Simulation summary

MoFeNi2P2 (space group Amm2), biaxially strained by -1% in the (001) plane
functional: SevenNet-0 (machine-learned potential)
energy difference ΔE with respect to the unstrained lattice: 1.695 meV atom⁻¹
mean in-plane stress (negative in compression): -2.386 GPa